Simulation summary

Within HSE, ordered CaAlSi0.5Ge0.5O4F in #5 is found to have a density ρ of 3.733 g/cm3, an average nearest-neighbor distance of 1.805 Å, a lattice parameter a of 6.531 Å, a cell parameter along the b axis of 8.591 Å, a unit cell dimension c of 7.034 Å and a lattice parameter β (conventional cell) of 115.4 degrees.
The V_{Rb}^{×} defect in CsRb2Ag3As2 in #166 (32-atom cell) was studied in HSE, where its computed largest eigenvalue gap in the neighborhood of the Fermi level equals 1.810 eV and its computed E_LUMO − E_HOMO equals 0.000 eV.
an Au5Sn4(110) slab in #87 (14.4 Å film) was studied in GGA-PBEsol, where its average nearest-neighbor distance equals 2.716 Å, its vertical distance between the film's topmost and bottommost nuclei equals 12.70 Å and its minimum distance between any two atoms equals 2.653 Å.
Within TASK, a 2D sheet of H2P2ZrO6 in #147 (2 layers) is found to have an electron affinity (EA) of 1.2 eV.
Within HSE, the (100) surface of MgNi5 in Cmmm (10.7 Å film) (remark: doubtful: the run may have ended in a false, metastable or unconverged electronic or spin state) is found to have an electronic DOS in a window of about ±0.2 eV centered on the Fermi energy of 0.203 states/eV per atom, a spin polarisation of the electronic states near the Fermi level of 18.34 % and a highest spin magnetic moment among all atomic sites of 1.025 Bohr magnetons.
The Sr_{In}^{×} defect (next to 11 In and 1 Sr) in SrIn8 in #139 (27-atom cell) was studied in GGA-PBEsol, where its electronic DOS in a window of about ±0.4 eV centered on the Fermi energy equals 0.446 states/eV per atom.
The (110) surface of PbFe2SnO6 in Pmn21 (8.9 Å film) was studied in r²SCAN (remark: not the ground state), where its computed band gap equals 0.0 eV.
The V_{Ti}^{×} defect in TiTaNbIr in #216 (32-atom cell) was studied in LDA, where its electronic DOS in a window of about ±0.4 eV centered on the Fermi energy equals 0.834 states/eV per atom.
Within GGA-PBEsol, a Ti3Au4(100) slab in #139 (8.4 Å film) is found to have an electronic DOS in a window of about ±0.2 eV centered on the Fermi energy of 1.004 states/eV per atom, a spin polarisation of the electronic states near the Fermi level of 16.16 % and a highest spin magnetic moment among all atomic sites of 1.084 Bohr magnetons.
Pb5SnS5Te in #156 was studied in rVV10, where its electronic DOS in a window of about ±0.4 eV centered on the Fermi energy equals 0.049 states/eV per atom.
a CoNi5(001) slab in #10 (12.0 Å film) was studied in MACE-MPA-0 (machine-learned potential), where its surface energy per unit area equals 2.1 J/m^2.
Within PET-OMAD-S (machine-learned potential), the Be_{Ga} defect in TlSe-type In0.5Ga0.5Te (1 in 8) is found to have a substitution energy E_sub of 0.4 eV.